When hexagonal Cu72Si23Bi in No. 187 is calculated with DFT-r2SCAN, the density is 7.95 g/cm³, the energy above competing phases is 46 meV/atom, the cohesive energy is 4.09 eV/atom and the states at Fermi level is 0.27 per eV per atom.

We ran DFT-r2SCAN on orthorhombic Sr2IrSi in No. 62 and found that its density is 5.91 g/cm³, its energy above competing phases is 53 meV/atom and its states at Fermi level is 0.45 per eV per atom.

We ran DFT-r2SCAN on LaCuGa3 in P4/nmm and found that its shear modulus is 35 GPa and its Young's modulus is 92 GPa.

When cubic MgZrNi4 in No. 216 is calculated with DFT-r2SCAN, the energy of formation is -0.4 eV/atom.

When interstitial Se in ZnHfN2 in P3m1 is calculated with r2SCAN, against HSE06's band edges, the defect's donor level, below the conduction-band bottom is 2.15 eV, the defect's acceptor level, above the valence-band top is 2.42 eV and the defect's deepest level, from the nearer band edge is 1.20 eV.

We ran DFT-r2SCAN on orthorhombic Gd2Ru2In in No. 71 and found that its volume is 22 Å³/atom.

We ran DFT-r2SCAN on a monoclinic Sr2RuNbO6(1 1 0) slab in No. 14 and found that its surface energy is 1.3 J/m2.

We ran a search for surface states (r2SCAN) on hexagonal BaTiO3 in No. 194 (remark: may differ on a face or cut of like energy; the crystal distorts in a learned potential) and found that its calculated reach of empty surface states into the gap is 0.00 eV, its calculated reach of filled surface states into the gap is 0.29 eV and its calculated part of the gap that surface states fill is 0.29 eV.

When the neutral V_Zn defect in orthorhombic BaZn2O3 in No. 71 is calculated with r2SCAN+rVV10, the change of the net moment by a vacancy is 0.00 μB.

When the neutral V_Te defect in tetragonal Tl4PbTe3 in No. 140 (μ_Te at the Te-rich limit) is calculated with r2SCAN+rVV10, the defect formation energy is 2.2 eV.

We ran DFT-r2SCAN on a trigonal YRu2O6(10-11) slab in No. 162 and found that its surface energy is 1.1 J/m2.

We ran r2SCAN+rVV10 on a cubic ordered Mg0.75Zn0.25Se(2 1 0) slab in No. 215 and found that its surface energy is 0.8 J/m2.